Calculated properties

With binary-encounter-Bethe (BEB) theory on G0W0 levels//ωB97X-D3(BJ), we obtain for gaseous Ni(allyl)(hfac) (name: (allyl)(hexafluoroacetylacetonato)nickel) (remark: not checked against measurements) a peak total electron-impact ionisation cross-section of 29.6 Å² and an energy of the electron-impact ionisation cross-section maximum of 102 eV.
With binary-encounter-Bethe (BEB) theory on G0W0 levels//ωB97X-D3(BJ), we obtain for gaseous Pt(CO)4 (name: tetracarbonylplatinum) (remark: not checked against measurements) a peak total electron-impact ionisation cross-section of 18.2 Å² and an energy of the electron-impact ionisation cross-section maximum of 88 eV.
With binary-encounter-Bethe (BEB) theory on G0W0 levels//ωB97X-D3(BJ), we obtain for gaseous Hf(OMe)4 (name: tetramethoxohafnium) (remark: not checked against measurements) a peak total electron-impact ionisation cross-section of 24.3 Å² and an energy of the electron-impact ionisation cross-section maximum of 81 eV.
Calculations on gaseous GeMe3(NCO) (name: (isocyanato)trimethylgermane) with binary-encounter-Bethe (BEB) theory on Hartree-Fock orbitals with an ωB97M-V threshold (remark: this method missed its lab check) yield a peak total electron-impact ionisation cross-section of 15.5 Å².
Calculations on gaseous Sn(OH)2 (name: dihydroxotin) with binary-encounter-Bethe (BEB) theory on G0W0 levels//ωB97X-D3(BJ) (remark: this method missed its lab check) yield a peak total electron-impact ionisation cross-section of 8.12 Å².
Calculations on gaseous In(CF3) (name: (trifluoromethyl)indium) with binary-encounter-Bethe (BEB) theory on Hartree-Fock orbitals with an ωB97M-V threshold (remark: this method missed its lab check) yield a peak total electron-impact ionisation cross-section of 8.32 Å².
With binary-encounter-Bethe (BEB) theory on G0W0 levels//ωB97X-D3(BJ), we obtain for gaseous CdF2 (name: cadmium difluoride) (remark: this method missed its lab check) a peak total electron-impact ionisation cross-section of 6.90 Å².
Calculations on gaseous SnH2(vinyl) (name: dihydrido(vinyl)tin) with binary-encounter-Bethe (BEB) theory on G0W0 levels//ωB97X-D3(BJ) (remark: this method missed its lab check) yield a peak total electron-impact ionisation cross-section of 10.6 Å².